## ZrCs<sub>2</sub>Cl<sub>4</sub>Br<sub>2</sub> in C2/m
WC results
remark: doubtful
mean electron mass: 2.35 electron masses

## MnAt<sub>2</sub> in C2/m, neutral vacant At site, 36-atom cell
B3PW91 results
remark: doubtful: differences from other cells or methods may come from unequal k-meshes, smearings or other settings
calculated widest gap near the Fermi level: 2.451 eV
net spin moment of the cell: 1 μB

## NiRh<sub>5</sub> in P4/mmm, (110)-oriented surface, 3.8 Å film
r2SCAN meta-GGA results
calculated band gap: 0.00 eV

## MoP in P3m1, Cu substitutional on Mo, 1 in 18
SOGGA results
density of states within about 0.4 eV of the Fermi level: 0.396 states/eV per atom